- Rb2NiCl5 [I4mm]: DFT (LDA) (remark: doubtful: it includes the strain energy of another functional's geometry) formation energy per atom -1.51 eV per atom
- Rb2TiCl4Br2 [I4/mmm]: DFT (LDA) (remark: doubtful: it includes the strain energy of another functional's geometry) formation energy per atom -2.05 eV per atom